First-principles data

- calcium digermanide (CaGe₂), thin film exposing the (112̄0) face, about 10 Å thick, with barium in place of the outermost calcium: GGA-PBEsol density of states within about 0.2 eV of the Fermi energy 0.437 states/eV per atom
- (112̄0) TiZnGa surface (No. 187), film 4.2 angstroms in thickness: HSEsol density of states within about 0.2 eV of the Fermi energy 0.938 states/eV per atom